Task: estimate the GGA-PBEsol result for Cd3Zn3S5Se (space group Cm) (+1% biaxial strain in the (001) plane, other dimensions held).
Answer: ⟨dNN⟩ 2.396 angstrom, shortest Se–neighbor distance in the first coordination shell 2.460 angstrom and d_max from Se to its first coordination shell 2.608 angstrom

Q: What does GGA-PBEsol give for purple plague (space group P-3m1, no. 164) (remark: doubtful)?
A: The avg. Fermi velocity vF is 10.05 10⁵ m/s.

Q: What does PBE+D3(BJ) give for VInO2Se2 (space group P-6m2, no. 187)?
A: The cell volume per atom is 16 Å3/atom.

Task: estimate the DFT-LDA result for bismuth monotelluride (space group R-3m, no. 166).
Answer: density of states N(E) averaged over approximately EF ± 0.2 eV 0.636 states/eV per atom

Task: estimate the GGA-PBE result for Al3PAsSb (space group Cm, no. 8).
Answer: directional harmonic mean hole mass ⟨1/mh*⟩⁻¹ 0.370 m0

Q: What does PBE+U give for V2SrF8 (space group C2/m, no. 12)?
A: The lattice parameter along the a axis is 6.491 angstrom, the lattice parameter b is 9.813 angstrom, the lattice parameter c is 4.032 angstrom and the conventional unit-cell parameter β is 97.80 degrees.

Task: estimate the GGA-PBE result for Mn3NiCu2Al6 (space group P2/m).
Answer: density of states N(E) averaged over approximately EF ± 0.4 eV 0.460 states/eV per atom, spin polarization ratio near the Fermi energy -15.56 % and largest local spin magnetic moment μ_spin 2.157 μ_B

Task: estimate the GGA-PBEsol result for Hf2PbBa3O9 (space group P4/mmm, no. 123).
Answer: cell volume per atom 15 Å3/atom